Simulation summary

When YbAl2Si2 (space group P-3m1) is calculated with r2SCAN+SOC (remark: doubtful), the density of states within about 0.2 eV of the Fermi energy is 2.914 states/eV per atom. We ran hybrid DFT (HSE06) on Cs2BiF6 (space group P-3m1) (remark: doubtful: the average over energy may be far from the value at the Fermi level itself, and can even change the other way) and found that its density of states within about 0.2 eV of the Fermi energy is 0.543 states/eV per atom.